Computed values

triclinic In4La4O11 (P1), temperature: 900, bands: hse06, doping: 19 | Boltzmann transport with scattering in proportion to the density of states (r2SCAN's bands fitted to HSE06's, with spin-orbit coupling) | thermopower at n = 10¹⁹ cm⁻³ and T = 900 K with a scattering rate proportional to the density of states -427 μV/K | p-type Seebeck coefficient S (10¹⁹ cm⁻³, 900 K, DOS-proportional scattering) 409 μV/K
monoclinic ZnAg2SiSe3S (Cm), temperature: 900, bands: hse06, doping: 19 | Boltzmann transport with scattering in proportion to the density of states (r2SCAN's bands fitted to HSE06's, with spin-orbit coupling) | thermopower at n = 10¹⁹ cm⁻³ and T = 900 K with a scattering rate proportional to the density of states -168 μV/K | p-type Seebeck coefficient S (10¹⁹ cm⁻³, 900 K, DOS-proportional scattering) 455 μV/K
monoclinic Sc3BiS6 (P21/m), temperature: 900, bands: hse06, doping: 19 | Boltzmann transport with scattering in proportion to the density of states (r2SCAN's bands fitted to HSE06's, with spin-orbit coupling) | thermopower at n = 10¹⁹ cm⁻³ and T = 900 K with a scattering rate proportional to the density of states -431 μV/K | p-type Seebeck coefficient S (10¹⁹ cm⁻³, 900 K, DOS-proportional scattering) 408 μV/K